With r²SCAN, we obtain for Ba4TiAs4 (P-43n) a compression modulus of 40 GPa.

With r²SCAN, we obtain for Ru9Be3O4 (P3m1) a compression modulus of 290 GPa.

With r²SCAN, we obtain for LuYMn4 (F-43m) a compression modulus of 58 GPa.

Calculations on ZnMoN2 (R3m) with r²SCAN yield a compression modulus of 255 GPa.

With r²SCAN, we obtain for Ti3V2MoB12 (P6/mmm) a compression modulus of 282 GPa.

Calculations on Na2ZnSn (Cmcm) with r²SCAN yield a compression modulus of 22 GPa.

Calculations on Re5Os4B (P6_3/mmc) with r²SCAN yield a compression modulus of 402 GPa.

With r²SCAN, we obtain for Sc3CrC4 (P6_3/mmc) a compression modulus of 172 GPa.

Calculations on TaAu2 (I4/mmm) with r²SCAN yield a compression modulus of 182 GPa.

With r²SCAN, we obtain for CoNi2In5 (C222) a compression modulus of 94 GPa.

Calculations on Sb2TeS2O14 (C2/m) with r2SCAN+rVV10 yield a compression modulus of 44 GPa.

Calculations on PbO2 (Fm-3m) with r2SCAN+rVV10 yield a compression modulus of 169 GPa. In the lab, PbO2 (Fm-3m) shows a bulk modulus of 181 GPa (CaF2 type).

Calculations on 1T'-tantalum ditelluride with r2SCAN+rVV10 yield a compression modulus of 41 GPa.

Calculations on Fe4GaSb3 (P6_3/mmc) with r²SCAN yield a compression modulus of 86 GPa.

Calculations on Th4Zr3MoSb4 (C2/m) with r²SCAN yield a compression modulus of 104 GPa.

With r2SCAN+rVV10, we obtain for ordered FrSr0.75Ca0.25Bi (Pm) a compression modulus of 20 GPa.